Compound, System, Method, Remark, Result
amorphous In-Ga-O with In:Ga = 3:1, "In atom (bonded to 6 O at 2.12 to 2.28 Å), quenched structure 3, no defects", DFT-r2SCAN, "such values missed their lab check, which had only other elements; a learned potential made the glass", ¹¹⁵In C_Q 221 MHz; asymmetry parameter of the nuclear quadrupole interaction 0.72
amorphous InGaZnO4, "In atom (with a share of the trapped electrons; neighbours O at 2.10, 2.18 and 2.29 Å; nearest metal Ga at 2.64 Å; 1.36 Å from the defect) at an O vacancy (charge 0; the missing O was bonded to 1 In, 1 Ga and 1 Zn; nearest metals In at 1.4 Å, Ga at 1.6 Å, Zn at 2.3 Å, Zn at 2.8 Å and Zn at 3.0 Å)", LAK on r2SCAN geometries, "such values missed their lab check, which had only other elements; a learned potential made the glass", ¹¹⁵In C_Q 321 MHz; asymmetry parameter of the nuclear quadrupole interaction 0.87
amorphous In-Ga-O with In:Ga = 1:1, "In atom (bonded to 5 O at 2.07 to 2.31 Å), quenched structure 3, no defects", r2SCAN with semicore states, "such values missed their lab check, which had only other elements; a learned potential made the glass; the sign means little, as η is near 1", ¹¹⁵In C_Q 369 MHz
a-In–Ga–Zn–O with cation ratio In:Ga:Zn = 4:2:3, "In atom (bonded to 6 O at 2.13 to 2.38 Å), quenched structure 4, no defects", LAK on r2SCAN geometries, "such values missed their lab check, which had only other elements; a learned potential made the glass", ¹¹⁵In C_Q 232 MHz
a-In–Ga–Zn–O with cation ratio In:Ga:Zn = 2:1:1, "In atom (bonded to 5 O and 1 H; to 6 O without the defect; 1.94 Å from the defect) at an O vacancy holding two H (charge +2; as one H on metal and a hydroxyl; the missing O was bonded to 3 In; nearest metals In at 1.9 Å, In at 2.1 Å, In at 2.3 Å, In at 3.1 Å and Ga at 3.3 Å)", LAK on r2SCAN geometries, "such values missed their lab check, which had only other elements; a learned potential made the glass", ¹¹⁵In C_Q 81 MHz
amorphous In-Zn oxide (In:Zn = 1:1), "In atom (bonded to 5 O; 1.81 Å from the defect) at an O vacancy (charge +2; the missing O was bonded to 4 In; nearest metals In at 1.8 Å, In at 2.3 Å, In at 2.7 Å, In at 2.7 Å and In at 3.4 Å)", DFT-r2SCAN, "such values missed their lab check, which had only other elements; a learned potential made the glass; the structure isn't a minimum in HSE06; includes a lasting rearrangement of the glass", ¹¹⁵In C_Q -308 MHz; asymmetry parameter of the nuclear quadrupole interaction 0.71
amorphous In-Ga-Zn oxide (In:Ga:Zn = 5:1:6), "In atom (bonded to 5 O; 2.86 Å from the defect) at interstitial H (charge -1; as a hydroxyl; nearest metals Zn at 2.4 Å, In at 2.6 Å, In at 2.8 Å, In at 2.9 Å and In at 3.1 Å)", DFT-r2SCAN, "such values missed their lab check, which had only other elements; a learned potential made the glass; metals trap two of the electrons, and in HSE06 such forms are almost never as stable as charge +1; includes a lasting rearrangement of the glass", ¹¹⁵In C_Q 256 MHz; asymmetry parameter of the nuclear quadrupole interaction 0.46
a-In–Ga–Zn–O with cation ratio In:Ga:Zn = 5:1:3, "In atom (bonded to 6 O at 2.11 to 2.39 Å), quenched structure 4, no defects", DFT-r2SCAN, "such values missed their lab check, which had only other elements; a learned potential made the glass", ¹¹⁵In C_Q -96 MHz; asymmetry parameter of the nuclear quadrupole interaction 0.55
amorphous In2O3, "In atom (bonded to 5 O; to 6 O without the defect; 2.74 Å from the defect) at an O vacancy (charge +2; the missing O was bonded to 4 In; nearest metals In at 2.1 Å, In at 2.2 Å, In at 2.3 Å, In at 2.7 Å and In at 3.5 Å)", LAK on r2SCAN geometries, "such values missed their lab check, which had only other elements; a learned potential made the glass; the structure isn't a minimum in HSE06; includes a lasting rearrangement of the glass", ¹¹⁵In C_Q 238 MHz
a-In–Ga–Zn–O with cation ratio In:Ga:Zn = 3:1:2, "In atom (bonded to 5 O; 2.80 Å from the defect) at interstitial H (charge -1; as a hydroxyl; nearest metals Ga at 2.5 Å, In at 2.8 Å, Zn at 2.8 Å, Zn at 3.2 Å and Ga at 3.3 Å)", HSE06 on r2SCAN geometries, "such values missed their lab check, which had only other elements; a learned potential made the glass; it may ionize in a larger cell; metals trap two of the electrons, and in HSE06 such forms are almost never as stable as charge +1", ¹¹⁵In C_Q -269 MHz
amorphous In-Zn-O with In:Zn = 2:1, "In atom (bonded to 5 O; to 4 O without the defect; 2.59 Å from the defect) at interstitial H (charge +1; as a hydroxyl; nearest metals In at 2.6 Å, Zn at 2.6 Å, In at 2.7 Å, In at 3.1 Å and In at 3.2 Å)", DFT-r2SCAN, "such values missed their lab check, which had only other elements; a learned potential made the glass; includes a lasting rearrangement of the glass", ¹¹⁵In C_Q -117 MHz; asymmetry parameter of the nuclear quadrupole interaction 0.26
a-In–Ga–Zn–O with cation ratio In:Ga:Zn = 1:3:2, "In atom (bonded to 5 O at 2.02 to 2.33 Å), quenched structure 1, no defects", HSE06 on r2SCAN geometries, "such values missed their lab check, which had only other elements; a learned potential made the glass", ¹¹⁵In C_Q -345 MHz